DFT results

orthorhombic silver aluminum telluride [Pmn2$_1$, orthorhombic] by PBEsol => lowest optical-branch frequency at the BZ center (negative for an imaginary mode) 22.31 1/cm
orthorhombic Sr$_2$Mg$_3$O$_5$ [Immm, orthorhombic], +0.8% uniaxial strain along [001] by r2SCAN => lowest optical-branch frequency at the BZ center (negative for an imaginary mode) -88.64 1/cm, direction-averaged optical dielectric constant 3.435, directionally averaged long-wavelength refractive index 1.853
NiAs-type aluminum arsenide [P6$_3$/mmc, hexagonal] by HSE06 => lowest optical-branch frequency at the BZ center (negative for an imaginary mode) 164.0 1/cm
Co7Al [Fm-3m], -0.75% uniaxial strain along [001] by r2SCAN => lowest optical-branch frequency at the BZ center (negative for an imaginary mode) 133.2 1/cm
AlBAs2 [R3m], at 10 GPa by PBEsol => lowest optical-branch frequency at the BZ center (negative for an imaginary mode) 33.18 1/cm
trigonal ScCu$_2$GaO$_4$ [P$\bar{3}$m1, trigonal], +2.25% biaxial strain in the (0001) plane by r2SCAN => lowest optical-branch frequency at the BZ center (negative for an imaginary mode) -32.82 1/cm
TiTaSi [P4/nmm] by PBEsol => lowest optical-branch frequency at the BZ center (negative for an imaginary mode) 134.9 1/cm
CaO2 [Cmcm] by PBEsol+D3 => lowest optical-branch frequency at the BZ center (negative for an imaginary mode) -39.14 1/cm